According to HSE, SrRuCdH6 [F-43m] has a computed minimum direct energy gap of 3.95 eV.